Computed values

## cubic SrHfO3 [Pm-3m], electrons
r2SCAN + SOC results
maximum power factor divided by relaxation time at 300 K: 7.2 ×10¹⁰ W/(m K² s)
maximum power factor divided by relaxation time at 600 K: 27 ×10¹⁰ W/(m K² s)
maximum power factor divided by relaxation time at 900 K: 55 ×10¹⁰ W/(m K² s)

## triclinic ZnIn2SeS3 [P1], free carriers (electrons)
r2SCAN + SOC results
maximum power factor divided by relaxation time at 300 K: 1.8 ×10¹⁰ W/(m K² s)
maximum power factor divided by relaxation time at 600 K: 4.8 ×10¹⁰ W/(m K² s)
maximum power factor divided by relaxation time at 900 K: 8.5 ×10¹⁰ W/(m K² s)

## orthorhombic CsCu2Cl3 [Cmcm], p-type carriers
r2SCAN + SOC results
remark: The holes are so heavy that they may hop rather than move in bands, which the calculation assumes
maximum power factor divided by relaxation time at 300 K: 2.8 ×10¹⁰ W/(m K² s)
maximum power factor divided by relaxation time at 600 K: 4.3 ×10¹⁰ W/(m K² s)
maximum power factor divided by relaxation time at 900 K: 4.9 ×10¹⁰ W/(m K² s)

## rhombohedral Li8TaNb7O24 [R3], free carriers (electrons)
r2SCAN + SOC results
maximum power factor divided by relaxation time at 300 K: 25 ×10¹⁰ W/(m K² s)
maximum power factor divided by relaxation time at 600 K: 42 ×10¹⁰ W/(m K² s)
maximum power factor divided by relaxation time at 900 K: 44 ×10¹⁰ W/(m K² s)